First-principles data

Boltzmann equation in r²SCAN, with Cu's mass set to 7 predicts that delafossite CuRhO<sub>2</sub> (R-3m, no. 166) (temperature: 300, mass of: Cu, mass: 7.0) has a wave-like tunneling fraction of the lattice thermal conductivity at 300 K from the Boltzmann transport equation in r2SCAN with the mass of one element altered of 0.0 %, a relative weight of four-phonon processes in the scattering of heat-conducting phonons at 300 K after changing the mass of one atomic species (r2SCAN Boltzmann transport) of 12 % and a Λ<sub>50</sub> at 300 K (phonon BTE, r2SCAN, mass of one element changed) of 282.8 nm.

Boltzmann equation in r²SCAN+D4, with Cl's mass set to 79.9 predicts that LuSCl (Pbcn, no. 60) (temperature: 300, mass of: Cl, mass: 79.9) has a wave-like tunneling fraction of the lattice thermal conductivity at 300 K from the Boltzmann transport equation in r2SCAN with the mass of one element altered of 9 %, a relative weight of four-phonon processes in the scattering of heat-conducting phonons at 300 K after changing the mass of one atomic species (r2SCAN Boltzmann transport) of 14 % and a Λ<sub>50</sub> at 300 K (phonon BTE, r2SCAN, mass of one element changed) of 47.7 nm.

Boltzmann equation in r²SCAN, with W's mass set to 96 predicts that Ra<sub>2</sub>WO<sub>5</sub> (Pna2<sub>1</sub>, no. 33) (temperature: 300, mass of: W, mass: 96.0) has a wave-like tunneling fraction of the lattice thermal conductivity at 300 K from the Boltzmann transport equation in r2SCAN with the mass of one element altered of 24 %, a relative weight of four-phonon processes in the scattering of heat-conducting phonons at 300 K after changing the mass of one atomic species (r2SCAN Boltzmann transport) of 7 % and a Λ<sub>50</sub> at 300 K (phonon BTE, r2SCAN, mass of one element changed) of 10.8 nm.

Boltzmann equation in r²SCAN, with Ra's mass set to 137 predicts that Ra<sub>2</sub>DyBiO<sub>6</sub> (Fm-3m, no. 225) (temperature: 300, mass of: Ra, mass: 137.0) has a wave-like tunneling fraction of the lattice thermal conductivity at 300 K from the Boltzmann transport equation in r2SCAN with the mass of one element altered of 7 %, a relative weight of four-phonon processes in the scattering of heat-conducting phonons at 300 K after changing the mass of one atomic species (r2SCAN Boltzmann transport) of 21 % and a Λ<sub>50</sub> at 300 K (phonon BTE, r2SCAN, mass of one element changed) of 10.8 nm.

Boltzmann equation in r²SCAN, with Hf's mass set to 91.2 gives HfZrN2Se (P-6m2) (temperature: 300, mass of: Hf, mass: 91.2) a wave-like tunneling fraction of the lattice thermal conductivity at 300 K from the Boltzmann transport equation in r2SCAN with the mass of one element altered of 4 %, a relative weight of four-phonon processes in the scattering of heat-conducting phonons at 300 K after changing the mass of one atomic species (r2SCAN Boltzmann transport) of 5 % and a Λ<sub>50</sub> at 300 K (phonon BTE, r2SCAN, mass of one element changed) of 39.3 nm.

Boltzmann equation in r²SCAN, with Rb's mass set to 43 predicts that Rb<sub>2</sub>Cd<sub>3</sub>O<sub>4</sub> (C2/c, no. 15) (temperature: 300, mass of: Rb, mass: 43.0) has a wave-like tunneling fraction of the lattice thermal conductivity at 300 K from the Boltzmann transport equation in r2SCAN with the mass of one element altered of 31 %, a relative weight of four-phonon processes in the scattering of heat-conducting phonons at 300 K after changing the mass of one atomic species (r2SCAN Boltzmann transport) of 15 % and a Λ<sub>50</sub> at 300 K (phonon BTE, r2SCAN, mass of one element changed) of 4.4 nm.

Boltzmann equation in r²SCAN, with Ge's mass set to 28.1 predicts that cubic dicalcium germanide (temperature: 300, mass of: Ge, mass: 28.1) has a wave-like tunneling fraction of the lattice thermal conductivity at 300 K from the Boltzmann transport equation in r2SCAN with the mass of one element altered of 2 %, a relative weight of four-phonon processes in the scattering of heat-conducting phonons at 300 K after changing the mass of one atomic species (r2SCAN Boltzmann transport) of 6 % and a Λ<sub>50</sub> at 300 K (phonon BTE, r2SCAN, mass of one element changed) of 36.3 nm.

Boltzmann equation in r²SCAN, with Te's mass set to 209 gives PrSmO2Te (P4/nmm) (temperature: 300, mass of: Te, mass: 209.0) a wave-like tunneling fraction of the lattice thermal conductivity at 300 K from the Boltzmann transport equation in r2SCAN with the mass of one element altered of 2 %, a relative weight of four-phonon processes in the scattering of heat-conducting phonons at 300 K after changing the mass of one atomic species (r2SCAN Boltzmann transport) of 9 % and a Λ<sub>50</sub> at 300 K (phonon BTE, r2SCAN, mass of one element changed) of 9.0 nm.

Boltzmann equation in r²SCAN, with Sb's mass set to 72.6 gives Zn<sub>2</sub>GaSbN<sub>4</sub> (Pc, no. 7) (temperature: 300, mass of: Sb, mass: 72.6) a wave-like tunneling fraction of the lattice thermal conductivity at 300 K from the Boltzmann transport equation in r2SCAN with the mass of one element altered of 0.0 %, a relative weight of four-phonon processes in the scattering of heat-conducting phonons at 300 K after changing the mass of one atomic species (r2SCAN Boltzmann transport) of 5 % and a Λ<sub>50</sub> at 300 K (phonon BTE, r2SCAN, mass of one element changed) of 420.6 nm.

Boltzmann equation in r²SCAN, with Si's mass set to 72.6 predicts that LiSi<sub>2</sub>As<sub>3</sub> (Cc, no. 9) (temperature: 300, grain: 50, mass of: Si, mass: 72.6) has a wave-like tunneling fraction of the lattice thermal conductivity at 300 K from the Boltzmann transport equation in r2SCAN with the mass of one element altered of 1 %, a relative weight of four-phonon processes in the scattering of heat-conducting phonons at 300 K after changing the mass of one atomic species (r2SCAN Boltzmann transport) of 9 %, a Λ<sub>50</sub> at 300 K (phonon BTE, r2SCAN, mass of one element changed) of 169.1 nm and an average lattice thermal conductivity at 300 K for a grain size of 50 nm (BTE, r2SCAN, atomic mass of one element modified) of 4.11 W/mK.

Boltzmann equation in r²SCAN, with O's mass set to 48 gives ZnRh<sub>2</sub>O<sub>4</sub> (zinc rhodium oxide) (Fd-3m, no. 227) (temperature: 300, mass of: O, mass: 48.0) a wave-like tunneling fraction of the lattice thermal conductivity at 300 K from the Boltzmann transport equation in r2SCAN with the mass of one element altered of 2 %, a relative weight of four-phonon processes in the scattering of heat-conducting phonons at 300 K after changing the mass of one atomic species (r2SCAN Boltzmann transport) of 4 % and a Λ<sub>50</sub> at 300 K (phonon BTE, r2SCAN, mass of one element changed) of 121.0 nm.

Boltzmann equation in r²SCAN, with Y's mass set to 144.2 gives huntite-type yttrium aluminum borate (temperature: 300, mass of: Y, mass: 144.2) a wave-like tunneling fraction of the lattice thermal conductivity at 300 K from the Boltzmann transport equation in r2SCAN with the mass of one element altered of 6 %, a relative weight of four-phonon processes in the scattering of heat-conducting phonons at 300 K after changing the mass of one atomic species (r2SCAN Boltzmann transport) of 6 %, a Λ<sub>50</sub> at 300 K (phonon BTE, r2SCAN, mass of one element changed) of 20.4 nm, a κ<sub>L</sub> along a at 300 K (BTE, r2SCAN, one element's mass modified) of 10.01 W/mK, a r2SCAN lattice thermal conductivity κ<sub>lat</sub> in the b direction at 300 K from the Boltzmann transport equation with one element's mass altered of 10.01 W/mK and a phonon thermal conductivity in the c direction at 300 K from the BTE with r2SCAN force constants and one element assigned a different mass of 10.28 W/mK.

Boltzmann equation in r²SCAN+rVV10, with Cd's mass set to 24.3 gives Tb<sub>2</sub>CdO<sub>2</sub>Cl<sub>4</sub> (P-3m1, no. 164) (temperature: 300, mass of: Cd, mass: 24.3) a wave-like tunneling fraction of the lattice thermal conductivity at 300 K from the Boltzmann transport equation in r2SCAN with the mass of one element altered of 1 %, a relative weight of four-phonon processes in the scattering of heat-conducting phonons at 300 K after changing the mass of one atomic species (r2SCAN Boltzmann transport) of 8 % and a Λ<sub>50</sub> at 300 K (phonon BTE, r2SCAN, mass of one element changed) of 37.2 nm.

Boltzmann equation in r²SCAN, with Ga's mass set to 27 gives La<sub>2</sub>GaAlO<sub>6</sub> (R-3, no. 148) (temperature: 300, grain: 20, mass of: Ga, mass: 27.0) a wave-like tunneling fraction of the lattice thermal conductivity at 300 K from the Boltzmann transport equation in r2SCAN with the mass of one element altered of 12 %, a relative weight of four-phonon processes in the scattering of heat-conducting phonons at 300 K after changing the mass of one atomic species (r2SCAN Boltzmann transport) of 14 %, a Λ<sub>50</sub> at 300 K (phonon BTE, r2SCAN, mass of one element changed) of 2.8 nm and an average lattice thermal conductivity at 300 K for a grain size of 20 nm (BTE, r2SCAN, atomic mass of one element modified) of 4.16 W/mK.

Boltzmann equation in r²SCAN, with Y's mass set to 162.5 gives DyYO<sub>2</sub>Te (P2<sub>1</sub>/c, no. 14) (temperature: 300, mass of: Y, mass: 162.5) a wave-like tunneling fraction of the lattice thermal conductivity at 300 K from the Boltzmann transport equation in r2SCAN with the mass of one element altered of 6 %, a relative weight of four-phonon processes in the scattering of heat-conducting phonons at 300 K after changing the mass of one atomic species (r2SCAN Boltzmann transport) of 9 % and a Λ<sub>50</sub> at 300 K (phonon BTE, r2SCAN, mass of one element changed) of 10.8 nm.